formula & symmetry & case & method & remark & substitution energy E$_{sub}$ [eV] \\
\hline
Sc2Se2Te & - & As substituting for Te in a sheet, 1 in 7 & vdW-DF-cx & doubtful: it includes the strain energy of another functional's geometry & 0.85 \\
tetragonal NbRh & P4/mmm & molybdenum at the niobium position (Mo$_{Nb}$), 1 out of 16 & PET-OMAD-S (machine-learned potential) & - & 0.35 \\
marcasite-type FeSe2 & Pnnm & S substituting for Se, 1 in 16 & GGA-PBE & doubtful: it includes the strain energy of another functional's geometry & -0.46 \\
rhombohedral CaPdBr$_{6}$ & R$\bar{3}$ & silver at the palladium position (Ag$_{Pd}$), 1 out of 4 & GGA-PBE & - & 1.47 \\
trigonal C2GaV & P3m1, #156 & germanium incorporated on the gallium sublattice (4-fold site), 1 in 8 & LDA & doubtful: it includes the strain energy of another functional's geometry & -0.52 \\
tetragonal MnCr$_{2}$O$_{4}$ (manganese chromite) & I4$_{1}$md & sulfur at the oxygen position (S$_{O}$) (site 1 of 2), 1 out of 16 & revPBE & doubtful: it includes the strain energy of another functional's geometry & 2.93 \\
trigonal Ta$_{4}$CN & P$\bar{3}$m1 & sulfur at the carbon position (S$_{C}$), 1 out of 4 & MACE-MPA-0 (machine-learned potential) & - & 1.05 \\
Al4SbAs3 & P-43m & Sn substituting for Sb, 1 in 4 & optB86b-vdW & doubtful: it includes the strain energy of another functional's geometry & 1.45 \\
1T-hafnium diselenide & - & lutetium at the hafnium position (Lu$_{Hf}$), 1 out of 9 & LDA & doubtful: it includes the strain energy of another functional's geometry & -0.29 \\
rhombohedral ordered In$_{0.6}$Ga$_{0.2}$Al$_{0.2}$Sb & R3m & lead at the indium position (Pb$_{In}$) (site 2 of 3), 1 out of 12 & PET-OMat-S (machine-learned potential) & - & 0.72 \\
GaAl5N6 & P31m & Si substituting for N (site 2 of 3), 1 in 18 & SevenNet-0+D3(BJ) (machine-learned potential) & - & 7.46 \\
tetragonal WGeSi & I4mm & titanium at the tungsten position (Ti$_{W}$), 1 out of 9 & GGA-PBE & - & -0.96 \\
trigonal ordered W$_{0.25}$Mo$_{0.75}$N & P$\bar{3}$m1 & titanium at the tungsten position (Ti$_{W}$), 1 out of 4 & RPBE & doubtful: it includes the strain energy of another functional's geometry & -3.21 \\
Li4SrS2Br2 & P4/mmm & Ag substituting for Li, 1 in 16 & GGA-PBE & - & 1.65 \\
monoclinic ordered NbAs$_{0.75}$P$_{0.25}$ & C2 & tungsten at the niobium position (W$_{Nb}$) (site 1 of 3), 1 out of 16 & optB88-vdW & doubtful: it includes the strain energy of another functional's geometry & 1.50 \\
orthorhombic TiNiSi$_{2}$ & Pmmm & hafnium at the titanium position (Hf$_{Ti}$), 1 out of 8 & PET-OMAD-S (machine-learned potential) & - & 0.43 \\
CoPtSi4 & R-3m & Ni substituting for Co, 1 in 4 & GGA-PBE & - & 0.43 \\
trigonal ordered Mg$_{0.25}$Zn$_{0.75}$S$_{0.5}$Se$_{0.5}$ & P3m1 & indium at the zinc position (In$_{Zn}$) (next to 4 Se), 1 out of 12 & LDA & doubtful: it includes the strain energy of another functional's geometry & 1.61 \\
tetragonal ordered Mg$_{0.5}$Zn$_{0.5}$O & P$\bar{4}$m2 & fluorine at the oxygen position (F$_{O}$), 1 out of 16 & r²SCAN & doubtful: it includes the strain energy of another functional's geometry & 0.62 \\
monoclinic ordered In$_{0.4}$Ga$_{0.2}$Al$_{0.4}$Sb & Cm & cadmium at the indium position (Cd$_{In}$), 1 out of 6 & r²SCAN & doubtful & 0.59 \\
hexagonal CsBa$_{2}$PI$_{2}$ & P$\bar{6}$m2 & tellurium at the iodine position (Te$_{I}$), 1 out of 8 & LDA & - & 1.73 \\
ZrSi2 & Cmcm & Sn substituting for Si (next to 4 Si and 4 Zr), under +1.2% of biaxial strain in the (001) plane, 1 in 20 & PET-OMAD-S (machine-learned potential) & - & 0.50 \\
rhombohedral FePd (iron palladium) & R$\bar{3}$m & cobalt at the iron position (Co$_{Fe}$), 1 out of 16 & GGA-PBE & - & 0.02 \\
orthorhombic ordered Mg$_{0.125}$Zn$_{0.875}$O & Amm2 & gallium at the zinc position (Ga$_{Zn}$) (site 3 of 4), 1 out of 14 & GGA-PBEsol & - & -0.36 \\